Calculated properties

| crystal | symmetry | method | result |
|---|---|---|---|
| Mg14ZrBi | P-6m2 | r²SCAN | 450 nm reflectance 76 %; 550 nm reflectance 74 %; 633 nm reflectance 73 %; 650 nm reflectance 73 % |
| Sc4CuZn2Al | R-3m, no. 166 | r²SCAN | shear modulus 48.0 GPa; modulus of elasticity in tension 121 GPa; Poisson's ratio (μ) 0.26; density 4.55 g cm⁻³; bulk modulus (K) 84.7 GPa; A_U 1.4 |